Calculated properties

* ZnO (space group P6_3mc) doped with 5.9×10²⁰ cm⁻³ of Mn replacing 1.39% of the Zn atoms, neutral dopants in a periodic supercell, undoped r2SCAN lattice parameters, without SOC: r2SCAN (remark: not checked against measurements) calculated mean energy of the second-lowest majority-spin impurity band in the gap (above the valence band edge) 0.84 eV, calculated bottom of the second-lowest majority-spin impurity band in the gap (above the valence band edge) 0.81 eV, calculated top of the second-lowest majority-spin impurity band in the gap (above the valence band edge) 0.86 eV, filling of the second-lowest majority-spin impurity band in the gap 100 %, share on Mn of the second-lowest majority-spin impurity band in the gap 66 %, share on Mn's neighbors of the second-lowest majority-spin impurity band in the gap 22 %